| compound | case | functional | remark | result |
|---|---|---|---|---|
| diamond-cubic Ge (Fd-3m) with 3.12% of its atoms replaced by Bi (1.4×10²¹ cm⁻³) | periodic arrangement of neutral dopant atoms, undoped bulk r2SCAN cell dimensions, without spin-orbit coupling, E_CBM evaluated at L | r²SCAN | not checked against measurements | Fermi level above the conduction band edge (undoped host with as many electrons in rigid bands) 0.530 eV; density of states at the Fermi level (undoped host with as many electrons in rigid bands) 7.2e+21 per eV per cm³ |
| SnO2 (P42/mnm) with F on 1.04% of the O sites (5.7×10²⁰ cm⁻³) | periodic array of neutral dopants, at the undoped r2SCAN lattice, no spin-orbit coupling | r²SCAN | not checked against measurements | Fermi level above the conduction band edge (undoped host with as many electrons in rigid bands) 0.899 eV; density of states at the Fermi level (undoped host with as many electrons in rigid bands) 1.2e+21 per eV per cm³ |
| In2O3 (Ia-3) with W on 3.12% of the In sites (9.5×10²⁰ cm⁻³) | periodic array of neutral dopants, site beside 6 O, at the undoped r2SCAN lattice, site symmetry 2, no spin-orbit coupling | TASK on r2SCAN geometries | not checked against measurements; another form is close in energy, and other methods may prefer it | Fermi level above the conduction band edge 1.093 eV |
| SnO2 (P42/mnm) heavily doped with Br to 1.7×10²¹ cm⁻³ (3.12% substitution of O) | periodic array of neutral dopants, at the undoped r2SCAN lattice, site symmetry m, no spin-orbit coupling | r²SCAN | not checked against measurements; another form is close in energy, and other methods may prefer it | Fermi level above the conduction band edge (undoped host with as many electrons in jellium) 1.587 eV |
| heavily silicon-doped GaAs (F-43m, 1.4×10²¹ dopant atoms/cm³ on 6.25% of the gallium sites) | neutral dopants arranged periodically, fixed undoped r2SCAN cell, without spin-orbit interaction | HSE06 on r2SCAN geometries | not checked against measurements | Fermi level above the conduction band edge (undoped host with as many electrons in rigid bands) 0.851 eV; density of states at the Fermi level (undoped host with as many electrons in rigid bands) 7.5e+21 per eV per cm³ |
| Ia-3 phase of In2O3 in which hafnium substitutes for 6.25% of the indium atoms (1.9×10²¹ dopants per cm³) | periodically repeated neutral dopants, site with 6 O neighbors and point symmetry 2, r2SCAN lattice constants of the pristine host, no SOC | r²SCAN | not checked against measurements; another form is close in energy, and other methods may prefer it | Fermi level above the conduction band edge 1.593 eV |
| SiGe (F-43m) at a substitutional Bi doping level of 3.7×10²⁰ cm⁻³ (Ge-site dopant fraction x = 1.56%) | ordered-alloy model without spin-orbit coupling, periodic arrangement of neutral dopant atoms, undoped bulk r2SCAN cell dimensions | r²SCAN | not checked against measurements | Fermi level above the conduction band edge 0.130 eV |
| ZnO:Nb (P63mc, [Nb] = 2.6×10²¹ cm⁻³, 6.25% of Zn sites) | neutral dopants arranged periodically, fixed undoped r2SCAN cell, without spin-orbit interaction | HSE06 on r2SCAN geometries | not checked against measurements; the Fermi level is uncertain | Fermi level above the conduction band edge 1.765 eV |
| Sn-doped InGaZnO4 (R3m, 25% of In sites substituted, 3.1×10²¹ cm⁻³) | periodically doped crystal, Ga and Zn segregated by layer, neutral dopants, cell held at the pristine r2SCAN size and shape, no spin-orbit interaction | LAK on r2SCAN geometries | not checked against measurements | Fermi level above the conduction band edge (undoped host with as many electrons in rigid bands) 1.952 eV; density of states at the Fermi level (undoped host with as many electrons in rigid bands) 3.4e+21 per eV per cm³ |
| 3C-SiC (F-43m) with Te on 0.926% of the Si sites (4.5×10²⁰ cm⁻³) | periodic array of neutral dopants, at the undoped r2SCAN lattice, no spin-orbit coupling | r²SCAN | not checked against measurements | Fermi level above the conduction band edge (undoped host with as many electrons in jellium) 0.468 eV |
| ZnO:Sb (P63mc, [Sb] = 2.6×10²¹ cm⁻³, 6.25% of Zn sites) | periodic array of neutral dopants, at the undoped r2SCAN lattice, site symmetry 1, no spin-orbit coupling | LAK on r2SCAN geometries | not checked against measurements; another form is close in energy, and other methods may prefer it | Fermi level above the conduction band edge (undoped host with as many electrons in jellium) 1.746 eV |
| Ia-3 phase of In2O3 in which tin substitutes for 6.25% of the indium atoms (1.9×10²¹ dopants per cm³) | periodically repeated neutral dopants, site with 6 O neighbors and point symmetry -3, r2SCAN lattice constants of the pristine host, no SOC | TASK on r2SCAN geometries | not checked against measurements; another form is close in energy, and other methods may prefer it | Fermi level above the conduction band edge (undoped host with as many electrons in jellium) 1.611 eV |
| InAs (F-43m) at a substitutional Ge doping level of 5.6×10²⁰ cm⁻³ (In-site dopant fraction x = 3.12%) | ordered doping with neutral centers, lattice parameters constrained to undoped r2SCAN+rVV10 values, excluding spin-orbit coupling | HSE06 on r2SCAN geometries | not checked against measurements | Fermi level above the conduction band edge (undoped host with as many electrons in rigid bands) 1.359 eV; density of states at the Fermi level (undoped host with as many electrons in rigid bands) 3e+21 per eV per cm³ |
| InP (F-43m) with Te on 3.7% of the P sites (7.3×10²⁰ cm⁻³) | periodic array of neutral dopants, at the undoped r2SCAN+rVV10 lattice, no spin-orbit coupling | TASK on r2SCAN geometries | not checked against measurements | Fermi level above the conduction band edge (undoped host with as many electrons in rigid bands) 0.762 eV; density of states at the Fermi level (undoped host with as many electrons in rigid bands) 4.3e+21 per eV per cm³ |
| ZnO:Br (P63mc, [Br] = 2.6×10²¹ cm⁻³, 6.25% of O sites) | neutral dopants arranged periodically, fixed undoped r2SCAN cell, without spin-orbit interaction | r²SCAN | not checked against measurements; the Fermi level is uncertain | Fermi level above the conduction band edge 1.705 eV |
| InGaZnO4 (R3m) with Hf on 6.25% of the In sites (7.7×10²⁰ cm⁻³) | crystal with Ga and Zn in separate layers, periodic array of neutral dopants, at the undoped r2SCAN lattice, site symmetry 3m, no spin-orbit coupling | TASK on r2SCAN geometries | not checked against measurements; another form is close in energy, and other methods may prefer it | Fermi level above the conduction band edge 0.902 eV |
| Te-doped 3C-SiC (F-43m) with 6.25% of the Si sites substituted (3.0×10²¹ cm⁻³) | neutral dopants arranged periodically, fixed undoped r2SCAN cell, without spin-orbit interaction | r²SCAN | not checked against measurements | Fermi level above the conduction band edge (undoped host with as many electrons in jellium) 1.413 eV |
| H-doped InGaZnO4 (R3m, 2.78% of O sites substituted, 1.4×10²¹ cm⁻³) | crystal with Ga and Zn in separate layers, periodic array of neutral dopants, site beside 1 Ga and 3 Zn, at the undoped r2SCAN lattice, site symmetry m, no spin-orbit coupling | TASK on r2SCAN geometries | not checked against measurements | Fermi level above the conduction band edge (undoped host with as many electrons in rigid bands) 1.249 eV; density of states at the Fermi level (undoped host with as many electrons in rigid bands) 2.1e+21 per eV per cm³ |
| Ge:As (Fd-3m, [As] = 6.8×10²⁰ cm⁻³, 1.56% of Ge sites) | periodic arrangement of neutral dopant atoms, undoped bulk r2SCAN cell dimensions, without spin-orbit coupling, E_CBM evaluated at L | HSE06 on r2SCAN geometries | not checked against measurements | Fermi level above the conduction band edge (undoped host with as many electrons in rigid bands) 0.401 eV; density of states at the Fermi level (undoped host with as many electrons in rigid bands) 4.5e+21 per eV per cm³ |
| Si:As (Fd-3m, [As] = 9.2×10²⁰ cm⁻³, 1.85% of Si sites) | neutral dopants arranged periodically, fixed undoped r2SCAN cell, without spin-orbit interaction | LAK on r2SCAN geometries | not checked against measurements | Fermi level above the conduction band edge (undoped host with as many electrons in jellium) 0.255 eV |
| Cl-substituted SnO2 (P42/mnm, 1.04% of the O sublattice, dopant concentration 5.7×10²⁰ cm⁻³) | periodic dopants (q = 0, site sym. mm2), undoped r2SCAN cell, w/o SOC | LAK on r2SCAN geometries | not checked against measurements; another form is close in energy, and other methods may prefer it | Fermi level above the conduction band edge (undoped host with as many electrons in jellium) 0.862 eV |
| Si3Ge (P-4m2) with Sb on 2.08% of the Si sites (7.5×10²⁰ cm⁻³) | ordered alloy, periodic array of neutral dopants, site beside 2 Si and 2 Ge, at the undoped r2SCAN lattice, site symmetry mm2, no spin-orbit coupling | r²SCAN | not checked against measurements; another form is close in energy, and other methods may prefer it; the sampled k-points may miss some valleys | Fermi level above the conduction band edge (undoped host with as many electrons in jellium) 0.397 eV |
| F-43m 3C-SiC with 0.926% Te occupancy of the C site (4.5×10²⁰ cm⁻³) | neutral dopants arranged periodically, fixed undoped r2SCAN cell, without spin-orbit interaction | LAK on r2SCAN geometries | not checked against measurements | Fermi level above the conduction band edge (undoped host with as many electrons in jellium) 0.457 eV |
| P-doped 3C-SiC (F-43m) with 3.7% of the Si sites substituted (1.8×10²¹ cm⁻³) | neutral dopants arranged periodically, fixed undoped r2SCAN cell, without spin-orbit interaction | TASK on r2SCAN geometries | not checked against measurements | Fermi level above the conduction band edge (undoped host with as many electrons in jellium) 0.766 eV |
| 4H-SiC (P63mc) doped with bismuth to 1.3×10²¹ cm⁻³ (2.78% of the carbon sites) | ordered array of neutral impurities on hexagonal (h) sites, 4 nearest-neighbor Si, pure host's r2SCAN lattice, local symmetry 3m, spin-orbit coupling neglected | r²SCAN | not checked against measurements; another form is close in energy, and other methods may prefer it | Fermi level above the conduction band edge (undoped host with as many electrons in rigid bands) 0.378 eV; density of states at the Fermi level (undoped host with as many electrons in rigid bands) 7.7e+21 per eV per cm³ |
| monoclinic β polymorph of Ga2O3 (C2/m) with O-site Cl doping (site fraction 5.56%, dopant density 3.2×10²¹/cm³) | periodic array of neutral dopants, site beside 3 Ga (1 of them tetrahedral), at the undoped r2SCAN lattice, no spin-orbit coupling | LAK on r2SCAN geometries | not checked against measurements | Fermi level above the conduction band edge 1.779 eV |
| SiGe (F-43m) at a substitutional Sb doping level of 2.2×10²⁰ cm⁻³ (Si-site dopant fraction x = 0.926%) | ordered-alloy model without spin-orbit coupling, periodic arrangement of neutral dopant atoms, undoped bulk r2SCAN cell dimensions | r²SCAN | not checked against measurements | Fermi level above the conduction band edge (undoped host with as many electrons in jellium) 0.105 eV |
| β-Ga2O3 (C2/m) with Hf on 2.5% of the Ga sites (9.5×10²⁰ cm⁻³) | periodic array of neutral dopants, site beside 6 O, at the undoped r2SCAN lattice, no spin-orbit coupling | LAK on r2SCAN geometries | not checked against measurements | Fermi level above the conduction band edge (undoped host with as many electrons in rigid bands) 1.024 eV; density of states at the Fermi level (undoped host with as many electrons in rigid bands) 1.7e+21 per eV per cm³ |
| ZnO:In (P63mc, [In] = 1.2×10²¹ cm⁻³, 2.78% of Zn sites) | neutral dopants arranged periodically, fixed undoped r2SCAN cell, without spin-orbit interaction | HSE06 on r2SCAN geometries | not checked against measurements | Fermi level above the conduction band edge (undoped host with as many electrons in rigid bands) 1.175 eV; density of states at the Fermi level (undoped host with as many electrons in rigid bands) 1.9e+21 per eV per cm³ |
| As-doped 3C-SiC (F-43m) with 3.12% of the C sites substituted (1.5×10²¹ cm⁻³) | neutral dopants arranged periodically, fixed undoped r2SCAN cell, without spin-orbit interaction | TASK on r2SCAN geometries | not checked against measurements; the Fermi level is uncertain | Fermi level above the conduction band edge 0.603 eV |
| 3C-SiC (F-43m) with Bi on 0.926% of the C sites (4.5×10²⁰ cm⁻³) | periodic array of neutral dopants, at the undoped r2SCAN lattice, no spin-orbit coupling | r²SCAN | not checked against measurements | Fermi level above the conduction band edge (undoped host with as many electrons in jellium) 0.305 eV |
| 4H-SiC (P63mc) doped with arsenic to 1.0×10²¹ cm⁻³ (2.08% of the silicon sites) | uncharged dopants in a regular array, each on a quasi-cubic site next to 4 carbon atoms, r2SCAN lattice as before doping, 3m symmetry at the dopant, SOC ignored | r²SCAN | not checked against measurements; another form is close in energy, and other methods may prefer it | Fermi level above the conduction band edge (undoped host with as many electrons in jellium) 0.332 eV |